crystal; symmetry; functional; incompressibility [GPa]
Li2AgAsS4; I-42m, no. 121; MACE-MPA-0+D3(BJ) (machine-learned potential); 37
Ir3Co11; P-6m2, no. 187; MACE-MPA-0 (machine-learned potential); 241
AuCu2Sn3; P-3m1, no. 164; PBEsol; 91
BaLa2SnO6; P21/c, no. 14; SevenNet-0 (machine-learned potential); 93
ordered Ge0.5Sn0.5Se0.25S0.25Te0.5; Pm, no. 6; PET-OMAD-S (machine-learned potential); 39
AlGaTe5; I-4, no. 82; HSE06; 16
ordered Rb2AgP0.5As0.5; Amm2, no. 38; MACE-MPA-0 (machine-learned potential); 20
NiPt2Ag5; Cmmm, no. 65; SevenNet-l3i5 (machine-learned potential); 129